At the B2GP-PLYP-D3(BJ)//ωB97X-D3(BJ) level, gaseous Ru(OAc)2⁻ (doublet, anion of: bis(acetato)ruthenium) shows a change in electronic energy from doublet to quartet of 0.09 eV.
According to r²SCAN-D4//ωB97X-D3(BJ), gaseous MoCp2Cl2⁻ (doublet, in loosely held pieces, anion of: dichlorobis(cyclopentadienyl)molybdenum) has a change in electronic energy from doublet to quartet of 0.14 eV.